First-principles data

trigonal SrMgSbH (No. 156), temperature: 600, doping: 20 by r2SCAN -> ratio of the best axis's power factor to that of a mix of grains, with electrons 1.40